Simulation summary

When the gas-phase reaction SiCl3(CH2CH2CH3) + SiH3NHSiH3 → SiCl2(N(SiH3)2)(CH2CH2CH3) + HCl (second reactant: a molecular model of an imide bridge; surface modeled: silicon nitride) is calculated with PW6B95-D3(BJ)//ωB97X-D3(BJ) (remark: not checked against measurements; part of the path wasn't followed, so the barrier may be higher), the enthalpy barrier at 298 K with respect to the free reactants on the singlet potential energy surface is 67.1 kJ mol⁻¹.

We ran optB88-vdW//r2SCAN+rVV10 on Mo(CO)6 adsorbed on amorphous SiO2 slab bearing 4.1 surface Si-CH3 groups per nm² (1.45 nm² supercell) (remark: not checked against measurements; one patch of a glass that a learned potential made; the slab may have a lower form) and found that its E_ads of the molecule (negative = bound) is -0.70 eV.

We ran ωB97M-V/SMD//B3LYP-D4 on the oxidation of the Si–Ge bond in SiH2(GeH3)-GeH3 (a cluster model of SiGe) by aqueous H2O2 in the presence of H3O⁺ (+3 explicit H2O, [preassociated etchant] = 1 M, one-step oxidation) (remark: this method missed its lab check) and found that its electronic energy change on forming the reactant complex from the isolated reactants is -25.3 kJ mol⁻¹, its electronic energy of the transition state relative to the separated reactants (Si-O forms, Ge-O forms, Si-Ge breaks, O-O breaks and 2 H transfers) is 84.2 kJ/mol and its electronic energy of the product complex relative to the isolated reactants is -463.7 kJ mol⁻¹.

We ran rev-vdW-DF2 on AlI adsorbed on Al/Ir-terminated IrAl(110) (remark: this method missed its lab check) and found that its E_ads (negative if bound) is -3.40 eV and its formation energy (reference species: Al(s), HI(g), H2(g)) is -2.90 eV.

We ran r2SCAN+rVV10 on monoclinic (P21/c) HfO2 with Zr on 25% of the cation sites, with the dopants filling adjacent cation planes in turn, normal to the polar phase's c axis (stress-free, Hf24Zr8O64 cell) and found that its Born effective charge Z* of Zr (average) is 5.21 e, its Born effective charge Z* of Hf (average) is 5.17 e and its Born effective charge Z* of O (average) is -2.59 e.

We ran r2SCAN+rVV10 on the etch step *AlCl + *Cl → AlCl2(g) (the Al is an adatom, and takes Cl from the terrace) on NiAl(110), terrace coverage 1.1 Cl/nm² (0.92 nm² surface cell) (remark: the open-shell product is less sure) and found that its zero-point contribution to ΔE_rxn to the separated products is -0.04 eV.

We ran PBEsol on CaIn [Pm-3m] (r2SCAN structure) (remark: the lattice has imaginary phonons at 295 K in one or more functionals) and found that its ⟨vF⟩ is 9.56 ×10⁵ m/s.

We ran r2SCAN on Pca2_1 ZrO2:Ta with 12.5% Ta and 3.12% charge-compensating vacancies, both on the cation sublattice (stress-free, Zr27Ta4O64 SQS supercell, one configuration) (remark: not checked against measurements) and found that its B_VRH is 187 GPa and its polycrystalline shear modulus in the Hill approximation is 98 GPa.

We ran LAK on r2SCAN geometries on a Ga atom (bonded to 4 O; 3.84 Å from the defect) at interstitial H (charge -1; as H on metal; nearest metals In at 1.9 Å, In at 2.1 Å, Ga at 3.1 Å, Ga at 3.1 Å and Zn at 3.4 Å) in low-density a-InGaZnO4 model with ρ = 5.24 g·cm⁻³ (remark: such values missed their lab check; a learned potential made the glass; usually not the lowest form at this charge) and found that its quadrupole interaction constant C_Q of the ⁷¹Ga nucleus is 15.4 MHz.

When Si randomly substituted for Zr in zirconium nitride [#225] (2.9 defects per 100 lattice sites, i.e. 6% of the Zr sublattice) is calculated with PBEsol, the rms displacement u_rms of atoms from their lattice sites is 0.11 angstrom and the largest principal strain against the perfect crystal at equal volume (in any cell, uncertain by up to 2 points) is 0.2 %.

We ran transition-state theory on optB88-vdW//r2SCAN+rVV10 on the reaction [C4H8O]H* + Hf(NMe2)4 → [C4H8O]Hf(NMe2)3* + HNMe2 (Hf(NMe2)4 = tetrakis(dimethylamido)hafnium) at a full inhibitor layer of butanal (bound by butanal + H* → C4H9O*; 3.0 per nm²) on m-ZrO2(-111) hydroxylated with 4.5 bridging OH nm⁻² (surface cell area 1.33 nm², p = 10 Pa) (remark: not checked against measurements; with estimated vibrations) and found that its log10[k_des(product) (s⁻¹)] at 250 °C is 12.9.

When the reactant complex of the gas-phase reaction MoH2Cp2 + HOSiH2OSiH2OH → MoH(OSiH2OSiH2OH)Cp2 + H2 (singlet; path: proton relay through the neighboring OH; second reactant: a molecular model of a pair of neighbouring silanols; surface modeled: silica) is calculated with ωB97X-D3(BJ), the ΔS(298 K, 1 bar) relative to separated reactants is -185.4 J/(mol K) and the Hirshfeld charge of the first reactant fragment is 0.20 e.